Computed values

Q: What does DFT-r2SCAN give for CaCdZn2S4 (Amm2) (remark: without LO-TO splitting)?
A: The maximum zone-center phonon frequency (no LO-TO splitting) is 322 cm^-1.

Task: estimate the BEEF-vdW result for tetragonal HfIr2B2 (No. 139) (remark: without LO-TO splitting).
Answer: maximum zone-center phonon frequency (no LO-TO splitting) 634 cm^-1

Task: estimate the N12 result for LiRhSSe (R3m) (remark: without LO-TO splitting).
Answer: maximum zone-center phonon frequency (no LO-TO splitting) 303 cm^-1

Q: What does DFT (LDA) give for HgGaCl4 (P-1) (remark: without LO-TO splitting)?
A: The maximum zone-center phonon frequency (no LO-TO splitting) is 396 cm^-1.

Q: What does rVV10 give for As4S5 (P21/m) (remark: without LO-TO splitting)?
A: The maximum zone-center phonon frequency (no LO-TO splitting) is 348 cm^-1.

Task: estimate the DFT-PBEsol result for hexagonal Ta3ZrC4 (No. 187) (remark: without LO-TO splitting).
Answer: maximum zone-center phonon frequency (no LO-TO splitting) 736 cm^-1

Task: estimate the PET-MAD-S 1.6 (machine-learned potential) result for rhombohedral Zr3N2 (No. 166) (remark: without LO-TO splitting).
Answer: maximum zone-center phonon frequency (no LO-TO splitting) 454 cm^-1

Task: estimate the DFT-PBEsol result for rhombohedral Ti2NbTa3N6 (No. 146) (remark: without LO-TO splitting).
Answer: maximum zone-center phonon frequency (no LO-TO splitting) 590 cm^-1

Q: What does HSE03 give for tetragonal MgLaAuGe2 (No. 119) (remark: without LO-TO splitting)?
A: The maximum zone-center phonon frequency (no LO-TO splitting) is 274 cm^-1.

Q: What does optB88-vdW give for rhombohedral Pb2TeCl2 (No. 166) (remark: without LO-TO splitting)?
A: The maximum zone-center phonon frequency (no LO-TO splitting) is 168 cm^-1.

Task: estimate the PET-OMat-S (machine-learned potential) result for monoclinic CdBi2Te2Se2 (No. 5) (on the lattice of CdIn2Te2Se2) (remark: without LO-TO splitting).
Answer: maximum zone-center phonon frequency (no LO-TO splitting) 158 cm^-1

Task: estimate the PET-OMat-S (machine-learned potential) result for monoclinic Y5InN6 (No. 10) (+1.6% biaxial strain in the (010) plane) (remark: without LO-TO splitting).
Answer: maximum zone-center phonon frequency (no LO-TO splitting) 537 cm^-1